DFT results

(2×2)-O/Ru(0001) (0.25 ML, hcp hollow), surface Ru atom (bonded to 9 Ru, and to S of the adsorbate; 1.2 Å below the adsorbate-free surface's top heavy atom) beside intact adsorbed thiophene, surface concentration Γ = 0.99 nm⁻²
functional: RPBE ΔSCF on r2SCAN+rVV10 geometries
remark: its lab check passed, but had no case like this; partly dissociated, with a bond stretched by over 18%; a bond of the surface opens
core-level Ru 3d5/2 binding energy (from the Fermi level, calibrated to one measured line): 279.87 eV
core-level Ru 3d5/2 binding-energy shift (relative to the substrate's own line): -0.13 eV